Calculated properties

According to DFT-r2SCAN, Ge1 Ir2 Li1 [#225] has a weighted surface energy of the Wulff shape of 2.02 J m-2, a flatness of the minimum-surface-energy crystal shape of 1, a particle elongation (Gibbs–Wulff construction) of 1, an equilibrium morphology sphericity of 0.98 and a nanoparticle formation energy (size 5 nm) of -0.233 eV per atom.

According to DFT-r2SCAN, Ac1 C2 Ni1(112) surface [#76] (NM calculation) has a surface energy σ of 0.83 J m-2.

At the DFT-HSE06 level, IrSiS [P21/c] (carriers: holes) shows a HSE06 m_h* in the lightest direction without SOC of 0.29 mₑ, a heaviest-direction effective mass of holes from the HSE06 hybrid functional neglecting spin-orbit interaction of 1.29 mₑ, an assured hole density-of-states effective mass (HSE06, without SOC) of 0.97 mₑ, a hole Fermi surface complexity factor (HSE06, no SOC) of 3.9, an assured valence-band Fermi surface complexity factor N_v*K* from HSE06 without spin–orbit interaction of 3.7 and a smallest same-k energy spacing of the two uppermost valence bands near the band edge in HSE06 without spin-orbit interaction of 0.00 eV.

At the DFT-r2SCAN level, B1 N1 Ti2 [#63] shows a total magnetic moment per atom of 0.00 μB per atom.

At the DFT-r2SCAN level, Al1 Cs1 Ge1 O4(001) surface [#4] shows a surface energy σ of 0.56 J m-2.

At the DFT-HSE06 level, ordered Mg0.25Hg0.75Se [#215] shows a theoretical E_g (direct) of 0.76 eV and a theoretical band gap with SOC of 0.64 eV.

At the DFT-PBEsol level, a dilute Cu impurity in Ta1 W2 [#139] shows a copper heat of solution of 1.73 eV, a copper solution energy E_sol at saturation of 1.73 eV, a Cu-induced volume change per dopant atom of -1.9 Å³ and a heat of solution at saturation minus that from the element of 0.00 eV.

At the DFT-r2SCAN level, rhombohedral B13C2(11-20) surface shows a surface energy σ of 3.06 J m-2.

According to a learned potential, on a structure that the potential relaxed and DFT didn't, Ga1 Ge1 Na1 O4 [#82] has a mean atomic volume of the structure optimised with a machine-learned potential and not with DFT of 14.25 Å3/atom, a ΔE_f with both energy and relaxation from an ML potential instead of DFT of -2.135 eV per atom and a ΔE_MLIP vs. competing phases (MLIP-relaxed, not DFT-relaxed) of 15 meV per atom.

According to DFT-r2SCAN, the (100) surface of Li4Sc3Zr7Ir8Cu3Sn6Sb4 [Pm] (remark: may be polar) has a surface energy σ of 1.75 J m-2.

At the DFT-r2SCAN level, Cd4 Co2 Ir9 Ta3 [#65] shows a crystal density of 16.91 g cm⁻³, a formation energy with respect to competing phases of 131 meV per atom, a cohesive energy of the solid of 6.02 eV per atom and a total density of states (TDOS) at E_F of 0.42 per eV per atom.

At the r2SCAN+rVV10 level, ordered In0.5Al0.5N [#122] shows a formation enthalpy of -0.88 eV per atom.

According to DFT-HSE06, Al2 As5 Cu1 Sn2 [#5] has a theoretical band-gap energy of 0.94 eV.

At the DFT-r2SCAN level, C1 Si1 [#136] shows a formation enthalpy of -0.21 eV per atom. Experimentally, C1 Si1 (cubic, beta, F-43m) has a formation enthalpy of -65.3 kJ/mol, or -0.338 eV/atom (298.15 K).

At the r2SCAN+rVV10 level, NiNbF8 [P2/c] shows a crystal density of 3.98 g cm⁻³, a formation energy with respect to competing phases of 38 meV per atom and a cohesive energy of the solid of 4.65 eV per atom.

According to r2SCANh, Ba2 O4 Ti1 [#62] has a theoretical band-gap energy of 3.29 eV.

According to DFT-r2SCAN, the neutral point defect V(N) in N2 Nb1 Sc1 [#194] (nitrogen-rich environment) has an E_form of 4.48 eV.

According to DFT-r2SCAN, Hf1 N1 Ta1 [#129] has a volume of 14.1 Å3/atom.

At the DFT-r2SCAN level, ordered Ga1.5Al0.5O3(100) surface [#11] shows a valence band maximum below the vacuum level of 7.33 eV.

At the DFT-r2SCAN level, ordered MgTe0.25Se0.75 [#187] shows a volume of 22.0 Å3/atom.

At the DFT-PBEsol level, B3 Ti1 V1 [#63] shows a bulk modulus K of 277 GPa.

According to r2SCANh, C24 Ca11 Hf1 [#12] has a total magnetic moment per atom of 0.00 μB per atom.

According to DFT-r2SCAN, FeCoGa6 [Cmmm] has a shear modulus μ of 72 GPa and a Young's modulus of 178 GPa.

At the r2SCAN+rVV10 level, WTe2 [Pmn21] shows a volume of 26.3 Å3/atom.